{"compound": "(110)-oriented CoLaSrH6 surface", "space_group": "F-43m, #216", "system": "t_film = 7.7 Å", "method": "PBEsol+SOC", "N(E) within ~0.2 eV of EF [states/eV per atom]": 0.385, "maximum site-projected spin moment [μB]": 0.302, "highest atom-resolved orbital moment mL in absolute value [μB]": 0.010}